DFT results

Sc2HfTe4 (space group C2/m) was studied in r²SCAN+rVV10, where its plasma frequency equals 1.52 eV, its rms Fermi velocity equals 3.36 ×10⁵ m/s, its resistivity times mean free path equals 73.2 ×10⁻¹⁶ Ω m², its lowest plasma frequency equals 1.44 eV, its highest plasma frequency equals 1.60 eV and its resistivity times mean free path along best axis equals 66.2 ×10⁻¹⁶ Ω m². F6 Hg3 S2 Sn1 (space group P-3m1) was studied in DFT-HSE06, where its calculated band gap equals 4.53 eV.